Computed values

Ti3AlC in Pm-3m was studied in PBEsol, where its minimum optical phonon frequency ω_min at the Γ point (imaginary modes negative) equals 226.8 cm⁻¹.

Within PET-OMAD-S (machine-learned potential), RuNi in P4/mmm (+4.5% shear strain between [001] and [100]) is found to have a minimum optical phonon frequency ω_min at the Γ point (imaginary modes negative) of 178.5 cm⁻¹.

NbZr₂Te₆ in C2/m, #12 was studied in PET-OMat-S (machine-learned potential), where its minimum optical phonon frequency ω_min at the Γ point (imaginary modes negative) equals 50.73 cm⁻¹.

rhombohedral graphite (C) in R-3m was studied in r2SCAN+rVV10, where its minimum optical phonon frequency ω_min at the Γ point (imaginary modes negative) equals 877.3 cm⁻¹.

Ba₃HfZr₂O₉ in P4/mmm, #123 was studied in SevenNet-0+D3(BJ) (machine-learned potential), where its minimum optical phonon frequency ω_min at the Γ point (imaginary modes negative) equals 64.97 cm⁻¹.

TiTa₂NbC₄ in P2/m, #10 was studied in PET-MAD-S 1.6 (machine-learned potential), where its minimum optical phonon frequency ω_min at the Γ point (imaginary modes negative) equals 98.29 cm⁻¹.

Au5PdSn6 in P-3m1 was studied in SevenNet-0 (machine-learned potential), where its minimum optical phonon frequency ω_min at the Γ point (imaginary modes negative) equals 19.07 cm⁻¹.

LaYLu₂O₆ in Pm, #6 was studied in SevenNet-l3i5 (machine-learned potential), where its minimum optical phonon frequency ω_min at the Γ point (imaginary modes negative) equals 72.17 cm⁻¹.

Se in P3₁21, #152 (under biaxial strain of +4.5% in the (0001) plane, other dimensions fixed) was studied in PBE+D3(BJ), where its minimum optical phonon frequency ω_min at the Γ point (imaginary modes negative) equals 107.6 cm⁻¹.

Within PET-OMat-S (machine-learned potential), Mo₃Mn₃IrPd in Pm, #6 is found to have a minimum optical phonon frequency ω_min at the Γ point (imaginary modes negative) of 84.89 cm⁻¹.

Within PBE, WMoO₆ in P4mm, #99 (under 4.5 GPa pressure) is found to have a minimum optical phonon frequency ω_min at the Γ point (imaginary modes negative) of -259.7 cm⁻¹.

HfSSe in C2/m, #12 (under 1.5 GPa pressure) was studied in r2SCAN+rVV10, where its minimum optical phonon frequency ω_min at the Γ point (imaginary modes negative) equals 58.31 cm⁻¹.

InGaAs₂ in P4̄m2, #115 (same cell size and shape as InGaSb₂) was studied in LDA, where its minimum optical phonon frequency ω_min at the Γ point (imaginary modes negative) equals 66.60 cm⁻¹.

Within SevenNet-0 (machine-learned potential), TiMoCN in R3m, #160 is found to have a minimum optical phonon frequency ω_min at the Γ point (imaginary modes negative) of 44.92 cm⁻¹.

Within PBEsol, wurtzite CdS in P6₃mc, #186 (uniaxially strained by -0.8% along [112̄0]) is found to have a minimum optical phonon frequency ω_min at the Γ point (imaginary modes negative) of 42.69 cm⁻¹.

Cu₂ZnPbS₄ in Pmn2₁, #31 was studied in PET-OMat-S (machine-learned potential), where its minimum optical phonon frequency ω_min at the Γ point (imaginary modes negative) equals 40.51 cm⁻¹.